With r2SCAN+rVV10, we obtain for triclinic C$_{20}$H$_{20}$MnN$_{2}$O$_{8}$ (P$\bar{1}$, triclinic) a constant-volume specific heat capacity at 298 K of 1.03 J/g·K. With HSE06+SOC, we obtain for holes in Mg4ZnO5 (C2/m) a Seebeck coefficient S at T = 300 K and doping concentration 1e+18 cm⁻³ of 673 μV/K, a Seebeck coefficient S at T = 300 K and doping concentration 1e+19 cm⁻³ of 476 μV/K, a Seebeck coefficient S at T = 300 K and doping concentration 1e+20 cm⁻³ of 291 μV/K and a Seebeck coefficient S at T = 300 K and doping concentration 1e+21 cm⁻³ of 142 μV/K. Calculations on holes in orthorhombic Li$_{4}$Ba$_{3}$Sb$_{4}$ (Immm, orthorhombic) with r2SCAN+SOC (remark: The undoped crystal's own electrons and holes change the coefficient by 10 μV/K or more up to 10²⁰ per cm³ at 300 K, up to 10²⁰ at 600 K and up to 10²⁰ at 900 K, and the second set's often at heavier doping and lower temperature too. Those values, of which some even have their sign reversed, hang on the overlap, and on giving electrons and holes the same relaxation time. r2SCAN can close a real gap. HSE06 gives these bands a gap of 0.02 eV) yield a Seebeck coefficient S at T = 900 K and doping concentration 1e+18 cm⁻³ of -3 μV/K, a Seebeck coefficient S at T = 900 K and doping concentration 1e+19 cm⁻³ of -1 μV/K, a Seebeck coefficient S at T = 900 K and doping concentration 1e+20 cm⁻³ of 22 μV/K and a Seebeck coefficient S at T = 900 K and doping concentration 1e+21 cm⁻³ of 52 μV/K. With r2SCAN+rVV10 and HSE06, we obtain for orthorhombic CrSBr (chromium sulfide bromide) (Pmmn, orthorhombic) a frequency of the strongest IR mode of 312 cm-1, a band strength A of the most intense IR absorption of 564 km/mol, a summed IR intensity ΣI_IR of 882 km/mol and a highest infrared-active longitudinal optical mode frequency of 389 cm-1.